Simulation summary

Task: estimate the PBE+D3(BJ) result for CuAu-ordered AlGaAs2 in P-4m2 (-2.4% uniaxial strain along [001]).
Answer: energy relative to the unstrained cell 3.017 meV/atom and uniaxial stress, positive in tension -1.701 GPa

Task: estimate the PBE result for TaTiC2 in P4/mmm.
Answer: volume 11 Å³ per atom